DFT results

Ta2MoPd [Fm-3m] by r²SCAN → density of states within about 0.2 eV of the Fermi level 1.014 states/eV per atom, mean Fermi velocity 3.679 10⁵ m/s, Drude plasma energy (mean over directions) 5.705 eV, resistivity times mean free path, ρλ (mean over directions) 6.833 10⁻¹⁶ Ω m²
MoAlSb [I4mm] by r²SCAN → density of states within about 0.2 eV of the Fermi level 0.090 states/eV per atom
CaPtPb₂O₆ [Cmmm] by MS-B86bl (remark: doubtful: the average over energy may be far from the value at the Fermi level itself, and can even change the other way) → density of states within about 0.2 eV of the Fermi level 0.333 states/eV per atom
EuMgZnAl [F4̄3m], at 1.5 GPa by mBEEF → density of states within about 0.2 eV of the Fermi level 0.518 states/eV per atom, mean Fermi velocity 5.126 10⁵ m/s, spin polarisation near the Fermi level 42.66 %, largest spin moment on one atom 6.668 μB
Y₃Ir₂Zn [P4/mmm] by HSE (remark: doubtful) → density of states within about 0.2 eV of the Fermi level 0.274 states/eV per atom
Zr3Zn [Pm-3n] by r2SCAN-L → density of states within about 0.2 eV of the Fermi level 0.918 states/eV per atom
CoNi₂Al [R3̄m] by HSE → density of states within about 0.2 eV of the Fermi level 0.458 states/eV per atom, spin polarisation near the Fermi level -51.34 %, largest spin moment on one atom 2.070 μB
BaLaCuSe₄ [I4mm] by HSE → density of states within about 0.2 eV of the Fermi level 0.182 states/eV per atom
Ti₂Ni₃Al [P4/mmm], constrained to the Ti₂Ru₃Al lattice by PBEsol+SOC → density of states within about 0.2 eV of the Fermi level 1.143 states/eV per atom
YRhPtAu [Pmmm] by r²SCAN → density of states within about 0.2 eV of the Fermi level 0.650 states/eV per atom, mean Fermi velocity 3.920 10⁵ m/s
TiPt₂Se₃Te₃ [P3m1], constrained to the HfPt₂Se₃Te₃ lattice by HSE12+SOC → density of states within about 0.2 eV of the Fermi level 0.125 states/eV per atom
MgAu₂GeO₄ [I4̄] by MS2 → density of states within about 0.2 eV of the Fermi level 0.401 states/eV per atom
Ba4Pb2BiAsSb2 [Pm], on the lattice of Ba4Hg2BiAsSb2 by r²SCAN → density of states within about 0.2 eV of the Fermi level 0.149 states/eV per atom
ordered Ba₀.₅Sr₀.₅Cu₂ [P6/mmm] by r²SCAN → density of states within about 0.2 eV of the Fermi level 0.435 states/eV per atom, Drude plasma energy (mean over directions) 4.403 eV, Drude plasma energy (in the basal plane) 4.938 eV, Drude plasma energy (along c) 3.066 eV, resistivity times mean free path, ρλ (mean over directions) 17.20 10⁻¹⁶ Ω m², resistivity times mean free path, ρλ (in the basal plane) 13.92 10⁻¹⁶ Ω m²
orthorhombic nickel germanide [Pnma], -1% strain applied along the [001] axis by HSEsol → density of states within about 0.2 eV of the Fermi level 0.184 states/eV per atom, energy relative to the unstrained cell 0.559 meV/atom, uniaxial stress, positive in tension -1.458 GPa
BaCaZn2Ag2 [P-3m1] by r²SCAN → density of states within about 0.2 eV of the Fermi level 0.604 states/eV per atom, Drude plasma energy (mean over directions) 4.506 eV, Drude plasma energy (in the basal plane) 5.266 eV, resistivity times mean free path, ρλ (mean over directions) 15.84 10⁻¹⁶ Ω m², resistivity times mean free path, ρλ (in the basal plane) 12.22 10⁻¹⁶ Ω m²
TiW [Amm2] by r²SCAN → density of states within about 0.2 eV of the Fermi level 1.007 states/eV per atom
LaPdBi₂ [P4/nmm] by vdW-DF-cx → density of states within about 0.2 eV of the Fermi level 0.657 states/eV per atom
YScCu₆ [P4/mmm], constrained to the YScZn₆ lattice by optB88-vdW → density of states within about 0.2 eV of the Fermi level 0.617 states/eV per atom
Y₃SeP₂ [Immm] by HSE → density of states within about 0.2 eV of the Fermi level 0.214 states/eV per atom
InCuHgSiS₄ [I4̄] by HSE → density of states within about 0.2 eV of the Fermi level 0.139 states/eV per atom
V2SSeTe2 [R3m], on the lattice of Zr2SSeTe2 by r2SCAN+rVV10 → density of states within about 0.2 eV of the Fermi level 0.658 states/eV per atom, spin polarisation near the Fermi level 55.16 %, largest spin moment on one atom 1.687 μB
Ti2Se [P4/nmm] by revTPSS → density of states within about 0.2 eV of the Fermi level 0.844 states/eV per atom
Mn₈N [Fm3̄m] by GGA-PBEsol (remark: doubtful) → density of states within about 0.2 eV of the Fermi level 0.852 states/eV per atom, spin polarisation near the Fermi level -29.05 %, shear modulus (Hill average) 135.6 GPa, Young's modulus (Hill average) 340.9 GPa, elastic constant C11 349.0 GPa, elastic constant C12 176.2 GPa